DFT results

r2SCAN gives CaZn₇O₈ (space group P3m1) a bulk modulus of 136 GPa.